orthorhombic HfAl (Pmma) was studied in DFT-PBE (remark: doubtful: it includes the strain energy of another functional's geometry), where its relative energy E_rel (reference: P-6m2 ordering) equals -104.2 meV atom⁻¹.
trigonal GeTiO4 (P-3m1) (ordering with P-3m1 symmetry, 25% of pairs unlike) was studied in LDA+U (remark: doubtful: it includes the strain energy of another functional's geometry), where its relative energy E_rel (reference: P-6m2 ordering) equals 36.82 meV atom⁻¹.
Within DFT-PBEsol, orthorhombic LiPb (Pmmn) (remark: doubtful) is found to have a relative energy E_rel (reference: P-6m2 ordering) of 16.86 meV atom⁻¹.
orthorhombic ordered Hf0.5Zr0.5N (Fdd2) was studied in DFT (LDA) (remark: doubtful: it includes the strain energy of another functional's geometry), where its relative energy E_rel (reference: P-6m2 ordering) equals 0.563 meV atom⁻¹.